Computed values

Q: What does r2SCAN meta-GGA give for the (011) surface of Ra2ZrS4 in Pnma?
A: The γ_surf is 0.39 J/m^2.

Q: What does r2SCAN meta-GGA give for GaAuBa(101̄2) surface in P6₃/mmc?
A: The γ_surf is 0.55 J/m^2.

Task: estimate the r2SCAN+rVV10 result for Li₂CN₂(100) surface in I4/mmm.
Answer: γ_surf 0.50 J/m^2

Q: What does r2SCAN meta-GGA give for Al₈In₃ScSb₁₂(101) surface in P1?
A: The γ_surf is 0.57 J/m^2.